Computed values

At the HSE level, trigonal Pd2LaCaSb2 (P-3m1) shows a ΔH_f of -1.2 eV atom⁻¹.

At the PET-OMat-S (machine-learned potential) level, hexagonal SnNiTi (P6_3/mmc) shows a ΔH_f of -0.4 eV atom⁻¹.

According to DFT-LDA, rhombohedral Ga4InNAs4 (R3m) has a ΔH_f of -0.2 eV atom⁻¹.

According to GGA-PBEsol, Ba2MgSb2 (P-3m1) has a ΔH_f of -0.7 eV atom⁻¹.

At the r²SCAN level, Sc3MoRu2 (P4/mmm) shows a ΔH_f of -0.3 eV atom⁻¹.

According to PET-OMAD-S (machine-learned potential), monoclinic HgCd2STe2 (Cm) has a ΔH_f of -0.3 eV atom⁻¹.

At the r²SCAN level, LuRu (Pm-3m) shows a ΔH_f of -0.5 eV atom⁻¹.

According to HSE, hexagonal Zn5Sr (P6/mmm) has a ΔH_f of -0.2 eV atom⁻¹.

At the PET-MAD-S 1.6 (machine-learned potential) level, cubic Cu3PTe4 (P-43m) shows a ΔH_f of 0.0 eV atom⁻¹.

According to HSE, BaSrZnSi (R3m) (remark: doubtful: it includes the strain energy of another functional's geometry) has a ΔH_f of -0.3 eV atom⁻¹.

At the GGA-PBEsol level, orthorhombic Al5P3O3 (Pmm2) shows a ΔH_f of -1.5 eV atom⁻¹.

According to revTPSS, rhombohedral Ru2MoCr3 (R-3m) (remark: doubtful: it includes the strain energy of another functional's geometry) has a ΔH_f of 0.2 eV atom⁻¹.

At the SevenNet-0 (machine-learned potential) level, orthorhombic BiAuNa2 (Cmcm) shows a ΔH_f of -0.4 eV atom⁻¹.

According to MACE-MPA-0 (machine-learned potential), monoclinic Bi4AlIn3 (Pm) has a ΔH_f of 0.0 eV atom⁻¹.

According to r²SCAN+rVV10, orthorhombic GaIn4P5 (Imm2) (remark: doubtful: it includes the strain energy of another functional's geometry) has a ΔH_f of -0.4 eV atom⁻¹.

According to GGA-PBEsol, W4GeSi7 (P4mm) has a ΔH_f of -0.4 eV atom⁻¹.